Calculations on TaW₃S₄Se₄ (Imm2, orthorhombic) (-2.4% biaxial strain in (010), no Poisson relaxation) with HSE06+D3(BJ) yield a density of states within about 0.4 eV of the Fermi level of 0.217 states/eV per atom, an energy relative to the unstrained cell of 20.45 meV/atom and a mean in-plane stress, positive in tension of -7.622 GPa. Calculations on AgHF₂ (P6₃/mmc, hexagonal) (+0.8% isotropic strain within the (0001) plane) with GGA-PBEsol yield a theoretical band gap of 1.39 eV.